Calculated properties

| Crystal | Symmetry | Case | Functional | Remark | Result |
|---|---|---|---|---|---|
| MoV5 | #164 | (0001) biaxial strain, ε = -1.2% | OFR2 | - | density of states within about 0.2 eV of the Fermi energy 1.456 states/eV per atom; E_strain 2.162 meV atom⁻¹; ⟨σ_∥⟩ (tension positive) -1.931 GPa |
| N6Zn | #5 | (001) biaxial strain, ε = -2.4% | DSH | - | computed bandgap energy 6.58 eV |
| LuAsO4 | I41/a | - | DFT-r2SCAN | - | heat of formation -2.58 eV atom⁻¹ |
| C3GeSi4 | #215 | (001) biaxial strain, ε = -0.8% | DFT-PBEsol | without LO-TO splitting | highest phonon wavenumber at q = 0 (without LO–TO splitting) 661 cm^-1 |
| B2C2Ca | #140 | - | DFT-HSE06 | - | computed bandgap energy 1.00 eV |
| ZnZr2 | #12 | - | DFT-r2SCAN | - | computed bandgap energy 0.00 eV |
| CuInS3Sr | #63 | - | DFT-r2SCAN | - | conduction-band effective mass 0.25 m_e |
| AlN2Y | #156 | (10-10) biaxial strain, ε = -1.5% | DFT-PBEsol | - | lowest zone-center optical phonon frequency (negative if imaginary) 171.6 cm^-1; mean κ_lat (T = 300 K) 22.09 W m-1 K-1; in-plane (⊥ c) lattice thermal conductivity at 300 K 23.73 W m-1 K-1; lattice thermal conductivity in the c direction at 300 K 18.80 W m-1 K-1; average κ_L at 300 K (isotopically pure) 22.10 W m-1 K-1 |